Calculated properties

formula, space group, method, remark, calculated band gap [eV]
Co2HfWO8, "Amm2, orthorhombic", HSE06, not the ground state, 2.78